DFT results

When ordered Sn0.75Si1.25C (Pm) is calculated with r²SCAN, the density ρ is 4.683 g/cm3, the ⟨d_NN⟩ is 2.004 angstrom, the cell length a is 5.833 angstrom, the b is 2.920 angstrom, the unit-cell parameter c is 11.54 angstrom and the conventional unit-cell parameter β is 100.7 deg.
We ran MACE-MPA-0+D3(BJ) (machine-learned potential) on ZrSnS2Se2 (Pm) and found that its K_0 is 40 GPa.
When a (0001)-oriented surface of Mn3Sn (P63/mmc) (6.4 Å thick layer) is calculated with PBEsol, the surface energy σ is 1.92 J/m^2.
When a (10-10)-oriented surface of MgAl (R-3m) (5.3 Å thick layer) is calculated with PBEsol, the ⟨d_NN⟩ is 2.792 angstrom, the film thickness (nucleus to nucleus) is 3.957 angstrom and the minimum atomic pair distance r_min is 2.761 angstrom.
We ran PBE on a (111)-oriented surface of L12 Ag3Mg (Pm-3m) (4.8 Å thick layer) (remark: doubtful: the k-mesh, or the interpolation on it, may be too coarse) and found that its WF is 4.25 eV.
We ran LAK on a neutral Si vacancy (next to 4 Si and 8 Ti) in Ti4Si3Ge (Fmmm) (32-atom cell) and found that its DOS within ~0.4 eV of E_F is 0.626 states/eV per atom.
We ran r²SCAN on PtNiGeSi (Pmn21) and found that its DOS within ~0.4 eV of E_F is 0.277 states/eV per atom.
When a (001)-oriented surface of RuAl (P213) (7.1 Å thick layer) is calculated with PET-OMat-S (machine-learned potential), the surface energy σ is 1.91 J/m^2.
We ran PBE on a (001)-oriented surface of Ge (Cmcm) (H-terminated 19.8 Å slab) and found that its calculated direct gap E_g,dir is 0.323 eV.
When Si2GeSn (P3m1) is calculated with PBEsol, the cell length a is 4.061 angstrom, the unit-cell parameter c is 6.723 angstrom, the density ρ is 4.281 g/cm3, the ⟨d_NN⟩ is 2.429 angstrom and the shortest distance between non-H atoms is 2.359 angstrom.
We ran PBE on a (010)-oriented surface of In4Sn (C2/m) (7.1 Å thick layer) and found that its surface energy σ is 0.34 J/m^2.
We ran r²SCAN on a neutral aluminum-on-phosphorus antisite in AlPO4 (I-4) (biaxially strained by -1.5% in the (001) plane, supercell of 48 atoms, pure-element chemical potentials) (remark: doubtful: it includes the strain energy of another functional's geometry) and found that its defect formation enthalpy ΔH_f is 4.74 eV.
We ran rev-vdW-DF2 on a phosphorus dopant on a silicon site (site 2 of 4) in MoSi2C3 (P3m1) (site fraction 1/16) and found that its DOS within ~0.4 eV of E_F is 0.254 states/eV per atom.
We ran PBEsol on a (100)-oriented surface of PtNiAl2 (P21) (4.7 Å thick layer) and found that its DOS within ~0.2 eV of E_F is 0.481 states/eV per atom.
We ran PBE on Hf2SnPbSi4O16 (Imm2) and found that its conduction-band effective mass is 0.37 m_e.
When a bismuth dopant on a selenium site (site 2 of 3) in TaWSSe3 (P3m1) (site fraction 1/12) is calculated with PBE+D3(BJ), the DOS within ~0.4 eV of E_F is 0.284 states/eV per atom.